Calculated properties

Q: What does r2SCAN meta-GGA give for cubic WBiBaNaO6 (F-43m)?
A: The calculated minimum direct band gap is 2.123 eV.

Q: What does HSE06 hybrid DFT give for pyrite-type zinc peroxide (ε_biax = -1.5% in the (001) plane)?
A: The calculated minimum direct band gap is 4.569 eV.

Q: What does OFR2 give for orthorhombic ordered Hf0.5Zr0.5O2 (Pmn2_1) (-1.5% [100] uniaxial strain)?
A: The calculated minimum direct band gap is 3.034 eV.

Q: What does HSE06 hybrid DFT give for orthorhombic GaRuAl (Cmcm) (remark: doubtful)?
A: The calculated minimum direct band gap is 0.789 eV.